First-principles data

compound; space group; system; method; remark; result
L12 niobium trialuminide; -; -; DFT (LDA); -; density of states within about 0.4 eV of the Fermi level 0.557 states/eV per atom
Y3Zn; P4/mmm; -; DFT (PBEsol); -; density of states within about 0.4 eV of the Fermi level 1.234 states/eV per atom
RhCu7; Fm-3m; neutral copper-on-rhodium antisite, cell size N_atoms = 32; vdW-DF-cx; -; density of states within about 0.4 eV of the Fermi level 0.398 states/eV per atom
Ba3Pt7Ga2; C2/m; -; HISS; -; density of states within about 0.4 eV of the Fermi level 0.289 states/eV per atom
UOS; P4/nmm; -; PBEsol+U+SOC; doubtful; density of states within about 0.4 eV of the Fermi level 0.026 states/eV per atom
Au3InGaSn; P21/m; -; OFR2; -; density of states within about 0.4 eV of the Fermi level 0.344 states/eV per atom
La4Ir3Cu; Pmm2; neutral iridium vacancy defect (site 2 of 3), cell size N_atoms = 32; optB88-vdW; -; density of states within about 0.4 eV of the Fermi level 0.636 states/eV per atom
Ti6TaSiC4; P-6m2; neutral tantalum vacancy defect, cell size N_atoms = 48; DFT (PBEsol); -; density of states within about 0.4 eV of the Fermi level 0.407 states/eV per atom
Pd5AgSn3; P63/mcm; neutral Sn vacancy, 36-atom cell; r²SCAN+SOC; -; density of states within about 0.4 eV of the Fermi level 0.405 states/eV per atom
Ni3Cu3Al2; R3m; -; AM05; -; density of states within about 0.4 eV of the Fermi level 0.537 states/eV per atom
GaBAsSb; Pmm2; neutral gallium-on-antimony antisite, cell size N_atoms = 32; DFT (PBEsol); -; density of states within about 0.4 eV of the Fermi level 0.119 states/eV per atom
RuRh4Pt7; P-3m1; palladium substituting for rhodium (site 1 of 2), 6.25% Pd doping; HISS; doubtful: the cells may differ in a second way, such as a distortion that only some of them made, so their differences needn't come from the stated change; density of states within about 0.4 eV of the Fermi level 0.935 states/eV per atom
Ti4SiN2; Cmcm; -; HSEsol; -; density of states within about 0.4 eV of the Fermi level 0.372 states/eV per atom
BaPdGa; P63/mmc; strontium substituting for barium, 12.5% Sr doping; DFT (LDA); -; density of states within about 0.4 eV of the Fermi level 0.724 states/eV per atom
Pd6Sn2Te; P-62m; neutral palladium-on-tin antisite, cell size N_atoms = 27; r²SCAN-L; -; density of states within about 0.4 eV of the Fermi level 0.370 states/eV per atom
dinickel germanide; P-62m; neutral germanium-on-nickel antisite (13-fold site), cell size N_atoms = 27; SCAN+rVV10; -; density of states within about 0.4 eV of the Fermi level 0.305 states/eV per atom
tetrataenite (NiFe); -; tin substituting for nickel, 25% Sn doping; hybrid DFT (HSE06); -; "density of states within about 0.4 eV of the Fermi level 0.378 states/eV per atom; spin polarisation near the Fermi level -39.31 %; net spin moment of the cell 13.76 μB; largest spin moment on one atom 3.205 μB"
TaCu3Zn2; P4/mmm; -; DFT (LDA); -; density of states within about 0.4 eV of the Fermi level 0.418 states/eV per atom
Sr2RuGa3; P63/mmc; -; hybrid DFT (HSE06); -; density of states within about 0.4 eV of the Fermi level 0.461 states/eV per atom
Sr3Ti2AlO9; P-3m1; niobium substituting for titanium, 1/6 substitution; DFT (PBEsol); -; density of states within about 0.4 eV of the Fermi level 0.324 states/eV per atom
La2AgCu4Ge3; P-4m2; neutral lanthanum vacancy defect, cell size N_atoms = 30; DFT (PBEsol); -; density of states within about 0.4 eV of the Fermi level 0.421 states/eV per atom
Ag4GaSn; C2/m; neutral B interstitial, 24-atom cell; hybrid DFT (HSE06); -; density of states within about 0.4 eV of the Fermi level 0.257 states/eV per atom
ordered Ba4AgAs0.5P0.5; C2/m; -; hybrid DFT (HSE06); -; density of states within about 0.4 eV of the Fermi level 0.757 states/eV per atom
TaNb2MoGe8; Pm; neutral tantalum self-interstitial, cell size N_atoms = 24; hybrid DFT (HSE06); -; density of states within about 0.4 eV of the Fermi level 0.165 states/eV per atom